Simulation summary

compound; space group; theory; remark; formation energy from the elements [eV atom⁻¹]
CCu6Mg2; Fm-3m; rev-vdW-DF2; -; 0.19
Zn5S2Se2Te; Imm2; DFT (LDA); -; -0.70
WCu5; P-62m; r²SCAN+SOC; -; 0.29
HfScZr3; Cm; PET-OMAD-S (machine-learned potential); -; 0.02
AlGa2P3; C222_1; AM05; doubtful: it includes the strain energy of another functional's geometry; -0.45
SrMgCu2Hg2; P-3m1; DFT-PBEsol; -; -0.24
AuBa4; Pm-3m; DFT-HSE06; -; -0.32
CdPb4STe4; R3m; DFT-HSE06; doubtful: it includes the strain energy of another functional's geometry; -0.46
AlGaInP3; Cc; MACE-MPA-0 (machine-learned potential); -; -0.42
HfNb3Sn2; Amm2; DFT-HSE06; -; -0.24
AsCu5; Cmmm; DFT-r2SCAN; -; 0.03
Sc2CS; P63/mmc; DFT (LDA); -; -1.47
Cu4PdSb; F-43m; MACE-MPA-0 (machine-learned potential); -; -0.04
Al3BiGaN3; P3m1; DFT (LDA); -; -1.09
Cd3MgSSeTe2; Pm; DFT (LDA); -; -0.61
HfTi2S5Se; P3m1; r²SCAN+D3(BJ); -; -1.63